Task: estimate the r2SCAN result for the (131) face of monoclinic lithium metasilicate (No. 12).
Answer: surface energy per unit area 0.9 J/m^2

Q: What does perturbation theory (r2SCAN) give for monoclinic AgAuSiSe₃ (No. 9) (temperature: 600, bands: hse06, carriers: electrons, doping: 19)?
A: The ion-clamped dielectric constant passed to AMSET is 7.3.

Q: What does phonons at Γ and the response to a field (r2SCAN+rVV10) give for rhombohedral Li₅SrMgBi₂Sb (No. 160)?
A: The static relative permittivity supplied to AMSET is 19.8 and the effective PO phonon energy ħω_PO is 25 meV.

Q: What does strained cells' levels (r2SCAN, without spin-orbit coupling) give for trigonal Sn₂GeTe₃ (No. 144)?
A: The conduction-band deformation potential is 2.5 eV.